Q: What does HSE06 on r2SCAN geometries give for an O atom (bonded to 1 In and 2 Ga; 2.97 Å from the defect) at interstitial H (charge -1; as H on metal; nearest metals Ga at 1.6 Å, Ga at 2.0 Å, Ga at 2.9 Å, In at 3.0 Å and Zn at 3.3 Å) in amorphous In-Ga-Zn oxide (In:Ga:Zn = 1:3:6) (remark: such values missed their lab check; a learned potential made the glass; usually not the lowest form at this charge)?
A: The quadrupole coupling C_Q of ¹⁷O is 6.11 MHz.

Task: estimate the DFT (r2SCAN) result for an O atom (bonded to 4 Zn; 3.06 Å from the defect) at an O vacancy holding two H (charge +2; as one H on metal and a hydroxyl; the missing O was bonded to 1 Ga and 3 Zn; nearest metals Zn at 1.9 Å, Zn at 2.0 Å, Zn at 2.3 Å, Ga at 3.1 Å and Zn at 3.4 Å) in amorphous phase of In-Ga-Zn-O with 2:1:3 cation stoichiometry (remark: such values missed their lab check; a learned potential made the glass).
Answer: quadrupole coupling C_Q of ¹⁷O -2.47 MHz and field-gradient asymmetry η 0.59

Q: What does HSE06 on r2SCAN geometries give for an O atom (bonded to 4 In; 3.27 Å from the defect) at interstitial H (charge -1; as a hydroxyl; nearest metals Ga at 2.6 Å, In at 2.7 Å, In at 2.7 Å, In at 2.8 Å and Ga at 3.0 Å) in amorphous In-Ga-O with In:Ga = 2:1 (remark: such values missed their lab check; a learned potential made the glass; it may ionize in a larger cell; metals trap two of the electrons, and in HSE06 such forms are almost never as stable as charge +1)?
A: The quadrupole coupling C_Q of ¹⁷O is -2.45 MHz.

Q: What does DFT (r2SCAN) give for an O atom (bonded to 2 In, 1 Ga and 1 Zn; 2.66 Å from the defect) at an O vacancy (charge +2; the missing O was bonded to 1 In and 2 Ga; nearest metals In at 2.4 Å, Ga at 2.4 Å, Zn at 2.7 Å, Zn at 2.8 Å and Zn at 3.0 Å) in amorphous phase of In-Ga-Zn-O with 1:2:1 cation stoichiometry (remark: such values missed their lab check; a learned potential made the glass)?
A: The quadrupole coupling C_Q of ¹⁷O is 2.60 MHz and the field-gradient asymmetry η is 0.63.